DFT results

## adsorbate-free Ru(0001) against non-crystalline Si3N4 with 4.3 NH2 and 4.3 NH per square nanometre, initial uptake of tricarbonyl(2,3-dimethylbutadiene)ruthenium after the inhibitor aniline (100 Pa; a full layer wherever it stays), precursor gas at 10 Pa
transition-state theory on rev-vdW-DF2//r2SCAN+rVV10 (no better than guessing on published processes) results
remark: this method missed its lab check on sticking probabilities; first steps on ideal surfaces, not a film's selectivity; one patch of a glass that a learned potential made; the slab has a lower form; this approach missed its lab check on selectivity; uptake on Ru(0001) may be too high
lg of the substrate-to-substrate uptake rate ratio, Ru(0001) divided by Si3N4, T = 150 °C: 17.5
lg of the substrate-to-substrate uptake rate ratio, Ru(0001) divided by Si3N4, T = 250 °C: 15.0
lg of the substrate-to-substrate uptake rate ratio, Ru(0001) divided by Si3N4, T = 350 °C: 13.3